Simulation summary

| formula | system | method | remark | result |
|---|---|---|---|---|
| non-crystalline InGaZnO4 formed by cooling at 3 kelvin per picosecond | Zn atom (neighbours O at 1.87, 1.89, 2.13 and 2.18 Å; nearest metal Zn at 2.85 Å; 2.38 Å from the defect) at an O vacancy (charge +2; the missing O was bonded to 1 In, 2 Ga and 1 Zn; nearest metals In at 2.2 Å, Zn at 2.4 Å, Ga at 2.5 Å, Ga at 2.8 Å and In at 3.1 Å) | LAK ΔSCF on r2SCAN geometries | not checked against measurements; a learned potential made the glass; without the cell's charged background, about 0.2 eV higher per unit of positive charge | ΔBE(Zn 2p) relative to the Zn mean in the defect-free film 0.55 eV |
| amorphous In-Ga-Zn oxide (In:Ga:Zn = 2:2:1) | Zn atom (with a share of the trapped electrons; neighbours O at 2.03, 2.10 and 2.18 Å; nearest metal Ga at 2.50 Å; 4.5 Å from the defect) at interstitial H (charge -1; as a hydroxyl; nearest metals Zn at 2.5 Å, In at 2.7 Å, In at 2.8 Å, Ga at 2.9 Å and Zn at 2.9 Å) | r2SCAN ΔSCF | not checked against measurements; a learned potential made the glass; it may ionize in a larger cell; metals trap two of the electrons, and in HSE06 such forms are almost never as stable as charge +1; includes a lasting rearrangement of the glass; without the cell's charged background, about 0.2 eV higher per unit of positive charge | ΔBE(Zn 2p) relative to the Zn mean in the defect-free film -0.19 eV |
| amorphous 2:1:2 indium-gallium-zinc oxide | Zn atom (with a share of the trapped electrons; neighbours O at 1.92, 1.98 and 2.07 Å; nearest metal In at 2.62 Å; 4.04 Å from the defect) at interstitial H (charge -1; as a hydroxyl; nearest metals Zn at 2.4 Å, Zn at 2.4 Å, Zn at 2.6 Å, In at 2.9 Å and In at 3.0 Å) | LAK ΔSCF on r2SCAN geometries | not checked against measurements; a learned potential made the glass; it may ionize in a larger cell; metals trap two of the electrons, and in HSE06 such forms are almost never as stable as charge +1; includes a lasting rearrangement of the glass; without the cell's charged background, about 0.2 eV higher per unit of positive charge | ΔBE(Zn 2p) relative to the Zn mean in the defect-free film -0.86 eV |
| a-In-Zn-O (cation ratio In:Zn = 1:3) | Zn atom (neighbours O at 1.97, 1.99, 2.00 and 2.05 Å; nearest metal Zn at 2.96 Å; 3.71 Å from the defect) at an O vacancy (charge +2; the missing O was bonded to 3 In and 1 Zn; nearest metals Zn at 1.7 Å, In at 2.6 Å, In at 2.7 Å, In at 2.8 Å and Zn at 3.2 Å) | r2SCAN ΔSCF | not checked against measurements; a learned potential made the glass; includes a lasting rearrangement of the glass; without the cell's charged background, about 0.2 eV higher per unit of positive charge | ΔBE(Zn 2p) relative to the Zn mean in the defect-free film 0.31 eV |
| bilayer of a-HfO2 on top of a-InGaZn4O7 | Zn atom (bonded to 4 O at 1.97 to 2.07 Å; 6.1 Å into the amorphous InGaZn4O7 from the interface) in a stack | HSE06 ΔSCF | atoms' shifts narrowly missed their lab check; one small model of the interface | Zn 2p core-level shift with respect to the mean binding energy in the a-InGaZn4O7 interior 0.33 eV |
| amorphous 5:1:3 indium-gallium-zinc oxide | Zn atom (neighbours O at 1.88, 1.97, 1.98 and 2.17 Å; nearest metal In at 2.90 Å; 3.97 Å from the defect) at interstitial H (charge +1; as a hydroxyl; nearest metals In at 2.5 Å, In at 2.5 Å, In at 3.0 Å, In at 3.0 Å and In at 3.0 Å) | HSE06 ΔSCF on r2SCAN geometries | not checked against measurements; a learned potential made the glass; without the cell's charged background, about 0.2 eV higher per unit of positive charge | ΔBE(Zn 2p) relative to the Zn mean in the defect-free film 0.20 eV |
| a-In-Zn-O (cation ratio In:Zn = 1:2) | Zn atom (neighbours O at 1.93, 1.95, 1.96 and 2.05 Å; nearest metal Zn at 3.02 Å; 2.3 Å from the defect) at interstitial H (charge +1; as a hydroxyl; nearest metals Zn at 2.3 Å, In at 2.6 Å, In at 2.8 Å, In at 2.9 Å and Zn at 3.2 Å) | r2SCAN ΔSCF | not checked against measurements; a learned potential made the glass; without the cell's charged background, about 0.2 eV higher per unit of positive charge | ΔBE(Zn 2p) relative to the Zn mean in the defect-free film 0.00 eV |
| a-In-Zn-O (cation ratio In:Zn = 1:1) | Zn atom (neighbours O at 1.96, 1.97, 2.03, 2.09 and 2.35 Å; nearest metal Zn at 2.95 Å; 2.41 Å from the defect) at interstitial H (charge +1; as a hydroxyl; nearest metals Zn at 2.2 Å, Zn at 2.4 Å, Zn at 2.5 Å, In at 2.6 Å and In at 2.7 Å) | LAK ΔSCF on r2SCAN geometries | not checked against measurements; a learned potential made the glass; includes a lasting rearrangement of the glass; without the cell's charged background, about 0.2 eV higher per unit of positive charge | ΔBE(Zn 2p) relative to the Zn mean in the defect-free film -0.20 eV |